First-principles data

When a top Mg atom (originally bonded to 5 Cl) carrying 1 acac (the surface has 1 Cl fewer) on MgCl2 (10-14) surface (1.56 nm² surface cell) is calculated with r2SCAN+rVV10, the Bader partial charge on the magnesium atom is 1.75 e, the Q_Bader(ligands, total) is -0.89 e, the outward relaxation of the Mg atom is 0.08 Å, the minimum Mg-surface bond length is 2.41 Å and the remaining back-bond count of the Mg atom to the surface is 4.